First-principles data

Crystal	Case	Functional	Remark	Result
a 6-atom Sb cluster on monolayer MoTe2	lowest heaped or upright form	r2SCAN+rVV10	-	shortest Sb-Sb distance within the cluster 2.85 Å; shortest distance to a surface Te atom 3.76 Å; net Bader charge on the cluster 0.04 e; net Hirshfeld spin moment on the cluster 0.0 μB; adhesion energy against the free cluster frozen in this shape (positive if bound) 0.96 eV
a 4-atom Sb cluster on Al(111)	lowest heaped or upright form	r2SCAN+rVV10	-	shortest Sb-Sb distance within the cluster 2.89 Å; shortest distance to a surface Al atom 2.74 Å; net Hirshfeld spin moment on the cluster 0.0 μB; adhesion energy against the free cluster frozen in this shape (positive if bound) 6.67 eV
5-atom antimony cluster on the (111) surface of rhodium	lowest heaped or upright form	GGA-PBEsol	-	shortest Sb-Sb distance within the cluster 2.99 Å; shortest distance to a surface Rh atom 2.54 Å; net Bader charge on the cluster 1.50 e; net Hirshfeld spin moment on the cluster 0.0 μB; adhesion energy against the free cluster frozen in this shape (positive if bound) 11.84 eV
a 3-atom Sb cluster on Ru(0001), with a quarter layer of O in hcp hollows (2×2)	lowest flat-lying form	r2SCAN+rVV10	the slab's magnetism may be an artefact	shortest Sb-Sb distance within the cluster 3.19 Å; shortest distance to a surface Ru atom 2.62 Å; net Bader charge on the cluster 0.95 e; net Hirshfeld spin moment on the cluster 0.0 μB; adhesion energy against the free cluster frozen in this shape (positive if bound) 8.49 eV
6-atom antimony cluster on the (111) surface of silver	lowest flat-lying form	r2SCAN+rVV10	-	shortest Sb-Sb distance within the cluster 2.84 Å; shortest distance to a surface Ag atom 2.81 Å; net Bader charge on the cluster 0.24 e; net Hirshfeld spin moment on the cluster 0.0 μB; adhesion energy against the free cluster frozen in this shape (positive if bound) 8.64 eV